DFT results

When a C atom (bonded to 3 H and Al; one of 2 alike) of intact adsorbed AlMe2(OiPr) on clean Ge(100)-p(2×2) with buckled dimers (adsorption density 0.78 nm⁻²) is calculated with PBEsol ΔSCF on r2SCAN+rVV10 geometries (remark: not checked against measurements), the ΔBE(C 1s) vs. C bonded to 3 H and Al in AlMe2(OiPr)(g) is -1.64 eV.

We ran ωB97M-V/SMD//B3LYP-D4 on hydrolysis of the Ge–Si bond in the SiGe cluster model Ge(SiH3)(OH)2-SiH3 by H2O in aqueous solution (6 additional explicit water molecules, pure water, associative pathway, not the lowest one found) (remark: this method missed its lab check; the vibrations don't confirm a saddle; ωB97M-V's barriers for Ge and SiGe are far above those from measured etch rates) and found that its Gibbs energy of activation at 25 °C taken as the largest increase from the reactants or any preceding minimum is 151.9 kJ/mol.

We ran r2SCAN+rVV10 on a bilayer of GaSe-type GaInSe2 (Se-Ga-In-Se from the bottom) on ZrSe2 midway between AbC AbbA and AbC BccB stacking (sites lettered from the bottom, anions in capitals, strained to a common lattice) (remark: not checked against measurements) and found that its energy relative to AbC AbbA stacking is 23.50 meV per unit cell, its distance from the top atomic plane of the lower layer to the bottom atomic plane of the upper layer is 3.301 Å and its electrostatic potential offset between vacuum plateaus (top minus bottom) is -235.0 mV.

We ran HSE06 ΔSCF on r2SCAN+rVV10 geometries on a surface O atom (bonded to 3 Hf, and to Ga of the adsorbate; 1.7 Å below the adsorbate-free surface's top heavy atom) beside the adsorbed product of the step O-H* + O-Ga(OH)2* → (O)2Ga(OH)* + H2O (earlier: GaMe3 binds at O-H and loses Me as CH4, then H2O replaces the grafted group's Me with OH, releasing CH4 (twice)) on surface-hydroxylated m-HfO2(-111) (2.3 OH_t and 2.3 OH_br per nm²) (adsorption density 0.76 nm⁻²) (remark: its lab check passed, but had no case like this; the product may have lower forms) and found that its binding energy Eb of the oxygen 1s level with respect to the vacuum level of the surface without adsorbates (calibrated to one measured line) is 535.19 eV and its O 1s binding energy shift relative to the substrate peak is -0.01 eV.